Simulation summary

When Ti₂FeAl (P4/mmm, #123) is calculated with r²SCAN, the mean Bader charge (Ti) is 1.06 e, the mean Bader charge (Fe) is -1.30 e and the mean Bader charge (Al) is -0.82 e.